tetragonal lanthanum oxychloride (001)/tin selenide (010) (Cmcm) / r²SCAN+rVV10 / ideal work of separation (W_sep): 0.241 J/m² / shortest distance across the interface: 3.25 angstrom / interface dipole (ID): -0.266 eV
cubic silver chloride (100)/monoclinic lanthanum tantalate (100), coincidence cell 3 / r²SCAN+rVV10 / ideal work of separation (W_sep): 0.829 J/m² / shortest distance across the interface: 2.33 angstrom / interface dipole (ID): 0.462 eV
trirutile magnesium antimonate (100)/tetragonal tin dioxide (100) / r²SCAN+rVV10 / ideal work of separation (W_sep): 3.30 J/m² / shortest distance across the interface: 2.00 angstrom / interface dipole (ID): 0.00157 eV
Zr3SiB5 [P-62m] / r2SCAN / bulk modulus: 217 GPa